Simulation summary

At the HSE06 hybrid DFT level, NaPd3Si2 (Imm2) (r2SCAN structure, axes c < a < b) shows a (ρ₀λ)_a, constant mean free path of 34.4 ×10⁻¹⁶ Ω m², a ρλ along the b axis at constant λ of 27.6 ×10⁻¹⁶ Ω m², a c-axis ρ₀λ figure of merit in the constant-mean-free-path approximation of 33.1 ×10⁻¹⁶ Ω m² and a ρ·λ (constant-MFP model, with ρ taken as 3/Tr σ) of 31.4 ×10⁻¹⁶ Ω m².

According to r2SCAN meta-GGA, HfIr3B4 (P63/m, No. 176) (crystal structure from r2SCAN) has a (ρ₀λ)_a, constant mean free path of 30.0 ×10⁻¹⁶ Ω m², a c-axis ρ₀λ figure of merit in the constant-mean-free-path approximation of 12.0 ×10⁻¹⁶ Ω m² and a ρ·λ (constant-MFP model, with ρ taken as 3/Tr σ) of 20.0 ×10⁻¹⁶ Ω m².

At the LAK level, epsilon1-Cu3Ge (r²SCAN meta-GGA geometry, axes labelled b, c, a from longest to shortest) shows a (ρ₀λ)_a, constant mean free path of 8.65 ×10⁻¹⁶ Ω m², a ρλ along the b axis at constant λ of 9.29 ×10⁻¹⁶ Ω m², a c-axis ρ₀λ figure of merit in the constant-mean-free-path approximation of 10.8 ×10⁻¹⁶ Ω m² and a ρ·λ (constant-MFP model, with ρ taken as 3/Tr σ) of 9.51 ×10⁻¹⁶ Ω m².

According to GGA-PBEsol, Y3Ge4 (Cmcm, No. 63) (structure optimized with r2SCAN, axes chosen so that c > b > a) has a (ρ₀λ)_a, constant mean free path of 23.6 ×10⁻¹⁶ Ω m², a ρλ along the b axis at constant λ of 37.6 ×10⁻¹⁶ Ω m², a c-axis ρ₀λ figure of merit in the constant-mean-free-path approximation of 26.8 ×10⁻¹⁶ Ω m² and a ρ·λ (constant-MFP model, with ρ taken as 3/Tr σ) of 28.2 ×10⁻¹⁶ Ω m².

According to r2SCAN meta-GGA, tetragonal Mo5Si3 (I4/mcm) (r2SCAN structure) has a (ρ₀λ)_a, constant mean free path of 15.2 ×10⁻¹⁶ Ω m², a c-axis ρ₀λ figure of merit in the constant-mean-free-path approximation of 17.7 ×10⁻¹⁶ Ω m² and a ρ·λ (constant-MFP model, with ρ taken as 3/Tr σ) of 15.9 ×10⁻¹⁶ Ω m².

According to GGA-PBEsol, W2CoB2 (Immm) (r2SCAN structure, axes a < b < c) has a (ρ₀λ)_a, constant mean free path of 10.5 ×10⁻¹⁶ Ω m², a ρλ along the b axis at constant λ of 8.68 ×10⁻¹⁶ Ω m², a c-axis ρ₀λ figure of merit in the constant-mean-free-path approximation of 14.8 ×10⁻¹⁶ Ω m² and a ρ·λ (constant-MFP model, with ρ taken as 3/Tr σ) of 10.8 ×10⁻¹⁶ Ω m².

At the HSE06 hybrid DFT level, CsCl-type ScPd (remark: not checked against measurements) shows a ρ₀ × λ, isotropic constant electron mean free path of 7.82 ×10⁻¹⁶ Ω m².

According to r2SCAN + spin-orbit coupling, D024 ZrPd3 (crystal structure from r2SCAN) has a (ρ₀λ)_a, constant mean free path of 41.8 ×10⁻¹⁶ Ω m², a c-axis ρ₀λ figure of merit in the constant-mean-free-path approximation of 24.9 ×10⁻¹⁶ Ω m² and a ρ·λ (constant-MFP model, with ρ taken as 3/Tr σ) of 34.1 ×10⁻¹⁶ Ω m².

At the LAK level, CaGa (Cmcm, No. 63) (r²SCAN meta-GGA geometry, axes labelled b, c, a from longest to shortest) (remark: the lattice has imaginary phonons at 295 K in one or more functionals) shows a (ρ₀λ)_a, constant mean free path of 9.46 ×10⁻¹⁶ Ω m², a ρλ along the b axis at constant λ of 36.3 ×10⁻¹⁶ Ω m², a c-axis ρ₀λ figure of merit in the constant-mean-free-path approximation of 32.1 ×10⁻¹⁶ Ω m² and a ρ·λ (constant-MFP model, with ρ taken as 3/Tr σ) of 18.2 ×10⁻¹⁶ Ω m².

According to GGA-PBEsol, Zr5CuSn3 (P63/mcm, No. 193) (crystal structure from r2SCAN) has a (ρ₀λ)_a, constant mean free path of 36.2 ×10⁻¹⁶ Ω m², a c-axis ρ₀λ figure of merit in the constant-mean-free-path approximation of 10.7 ×10⁻¹⁶ Ω m² and a ρ·λ (constant-MFP model, with ρ taken as 3/Tr σ) of 20.2 ×10⁻¹⁶ Ω m².

At the GGA-PBEsol level, TlMo3Te3 (P63/m, No. 176) (crystal structure from r2SCAN) (remark: without dispersion, so weakly bound layers or chains may lie too far apart; its Fermi surface is small, so slight doping could change this greatly) shows a (ρ₀λ)_a, constant mean free path of 1940 ×10⁻¹⁶ Ω m², a c-axis ρ₀λ figure of merit in the constant-mean-free-path approximation of 53.6 ×10⁻¹⁶ Ω m² and a ρ·λ (constant-MFP model, with ρ taken as 3/Tr σ) of 152 ×10⁻¹⁶ Ω m².

At the HSE06 hybrid DFT level, Nb4V2Si5 (Ibam, No. 72) (at the r2SCAN equilibrium geometry, lattice constants ordered c < a < b) shows a (ρ₀λ)_a, constant mean free path of 18.2 ×10⁻¹⁶ Ω m², a ρλ along the b axis at constant λ of 32.1 ×10⁻¹⁶ Ω m², a c-axis ρ₀λ figure of merit in the constant-mean-free-path approximation of 15.5 ×10⁻¹⁶ Ω m² and a ρ·λ (constant-MFP model, with ρ taken as 3/Tr σ) of 19.9 ×10⁻¹⁶ Ω m².

At the LAK level, Zr4NiP (P4/mcc, No. 124) (crystal structure from r2SCAN) shows a (ρ₀λ)_a, constant mean free path of 20.9 ×10⁻¹⁶ Ω m², a c-axis ρ₀λ figure of merit in the constant-mean-free-path approximation of 15.9 ×10⁻¹⁶ Ω m² and a ρ·λ (constant-MFP model, with ρ taken as 3/Tr σ) of 18.9 ×10⁻¹⁶ Ω m².

At the r2SCAN meta-GGA level, LiMgAuSn (F-43m, No. 216) (crystal structure from r2SCAN) (remark: the lattice has imaginary phonons at 295 K in one or more functionals) shows a ρ₀ × λ, isotropic constant electron mean free path of 31.5 ×10⁻¹⁶ Ω m².

According to GGA-PBEsol, Heusler ScPd2Sn (Fm-3m, No. 225) (crystal structure from r2SCAN) has a ρ₀ × λ, isotropic constant electron mean free path of 14.1 ×10⁻¹⁶ Ω m².

According to HSE06 hybrid DFT, NbRh3 (Pm-3m) (remark: not checked against measurements) has a ρ₀ × λ, isotropic constant electron mean free path of 10.7 ×10⁻¹⁶ Ω m².

At the r2SCAN + spin-orbit coupling level, β-MoGe2 (crystal structure from r2SCAN) shows a (ρ₀λ)_a, constant mean free path of 66.0 ×10⁻¹⁶ Ω m², a c-axis ρ₀λ figure of merit in the constant-mean-free-path approximation of 43.4 ×10⁻¹⁶ Ω m² and a ρ·λ (constant-MFP model, with ρ taken as 3/Tr σ) of 56.2 ×10⁻¹⁶ Ω m².

According to LAK, Sc4Ir7Ge6 (Im-3m) (r2SCAN structure) has a ρ₀ × λ, isotropic constant electron mean free path of 24.9 ×10⁻¹⁶ Ω m².

According to LAK, L12 ScPt3 (Pm-3m) (r2SCAN structure) has a ρ₀ × λ, isotropic constant electron mean free path of 10.2 ×10⁻¹⁶ Ω m².

At the r2SCAN + spin-orbit coupling level, La2Pd2In (P4/mbm, No. 127) (crystal structure from r2SCAN) shows a (ρ₀λ)_a, constant mean free path of 19.2 ×10⁻¹⁶ Ω m², a c-axis ρ₀λ figure of merit in the constant-mean-free-path approximation of 17.6 ×10⁻¹⁶ Ω m² and a ρ·λ (constant-MFP model, with ρ taken as 3/Tr σ) of 18.6 ×10⁻¹⁶ Ω m².

According to r2SCAN meta-GGA, V2Al5Ge5 (Cmcm, No. 63) (r²SCAN meta-GGA geometry, axes labelled b, c, a from longest to shortest) has a (ρ₀λ)_a, constant mean free path of 41.1 ×10⁻¹⁶ Ω m², a ρλ along the b axis at constant λ of 28.6 ×10⁻¹⁶ Ω m², a c-axis ρ₀λ figure of merit in the constant-mean-free-path approximation of 23.8 ×10⁻¹⁶ Ω m² and a ρ·λ (constant-MFP model, with ρ taken as 3/Tr σ) of 29.6 ×10⁻¹⁶ Ω m².

According to GGA-PBEsol, BaMg4Si3 (P4/mmm) (r2SCAN structure) has a (ρ₀λ)_a, constant mean free path of 50.0 ×10⁻¹⁶ Ω m², a c-axis ρ₀λ figure of merit in the constant-mean-free-path approximation of 92.4 ×10⁻¹⁶ Ω m² and a ρ·λ (constant-MFP model, with ρ taken as 3/Tr σ) of 59.1 ×10⁻¹⁶ Ω m².

According to GGA-PBEsol, Sc3MgRu2 (P4/mmm, No. 123) (remark: not checked against measurements) has a (ρ₀λ)_a, constant mean free path of 12.7 ×10⁻¹⁶ Ω m², a c-axis ρ₀λ figure of merit in the constant-mean-free-path approximation of 10.7 ×10⁻¹⁶ Ω m² and a ρλ averaged over directions at constant λ of 12.0 ×10⁻¹⁶ Ω m².

According to LAK, Chevrel-phase NaMo6Se8 (crystal structure from r2SCAN) has a (ρ₀λ)_a, constant mean free path of 43.1 ×10⁻¹⁶ Ω m², a c-axis ρ₀λ figure of merit in the constant-mean-free-path approximation of 68.1 ×10⁻¹⁶ Ω m² and a ρ·λ (constant-MFP model, with ρ taken as 3/Tr σ) of 49.1 ×10⁻¹⁶ Ω m².

According to r2SCAN meta-GGA, BaSn5 (P6/mmm, No. 191) (crystal structure from r2SCAN) has a (ρ₀λ)_a, constant mean free path of 9.91 ×10⁻¹⁶ Ω m², a c-axis ρ₀λ figure of merit in the constant-mean-free-path approximation of 34.1 ×10⁻¹⁶ Ω m² and a ρ·λ (constant-MFP model, with ρ taken as 3/Tr σ) of 13.0 ×10⁻¹⁶ Ω m².

At the HSE06 hybrid DFT level, Pd3Tl2Se2 (R-3m, No. 166) (crystal structure from r2SCAN) shows a (ρ₀λ)_a, constant mean free path of 23.4 ×10⁻¹⁶ Ω m², a c-axis ρ₀λ figure of merit in the constant-mean-free-path approximation of 27.2 ×10⁻¹⁶ Ω m² and a ρ·λ (constant-MFP model, with ρ taken as 3/Tr σ) of 24.5 ×10⁻¹⁶ Ω m².

According to GGA-PBEsol, HfCd (P4/nmm) (r2SCAN structure) has a (ρ₀λ)_a, constant mean free path of 12.9 ×10⁻¹⁶ Ω m², a c-axis ρ₀λ figure of merit in the constant-mean-free-path approximation of 18.0 ×10⁻¹⁶ Ω m² and a ρ·λ (constant-MFP model, with ρ taken as 3/Tr σ) of 14.3 ×10⁻¹⁶ Ω m².

At the LAK level, Sc3RhC4 (C2/m, No. 12) (at the r2SCAN equilibrium geometry, lattice constants ordered c < a < b) shows a ρ·λ (constant-MFP model, with ρ taken as 3/Tr σ) of 40.7 ×10⁻¹⁶ Ω m².

At the r2SCAN + spin-orbit coupling level, Ir3Sn7 (Im-3m, No. 229) (crystal structure from r2SCAN) shows a ρ₀ × λ, isotropic constant electron mean free path of 95.4 ×10⁻¹⁶ Ω m².

At the r2SCAN meta-GGA level, B1 ScP (crystal structure from r2SCAN) shows a ρ₀ × λ, isotropic constant electron mean free path of 49.1 ×10⁻¹⁶ Ω m².

At the GGA-PBEsol level, cubic Laves phase Al2Y (remark: not checked against measurements) shows a ρ₀ × λ, isotropic constant electron mean free path of 16.9 ×10⁻¹⁶ Ω m².

At the HSE06 hybrid DFT level, Sr2PbGe2 (Cmmm) (r2SCAN structure, axes a < c < b) shows a (ρ₀λ)_a, constant mean free path of 20.4 ×10⁻¹⁶ Ω m², a ρλ along the b axis at constant λ of 28.8 ×10⁻¹⁶ Ω m², a c-axis ρ₀λ figure of merit in the constant-mean-free-path approximation of 23.0 ×10⁻¹⁶ Ω m² and a ρ·λ (constant-MFP model, with ρ taken as 3/Tr σ) of 23.6 ×10⁻¹⁶ Ω m².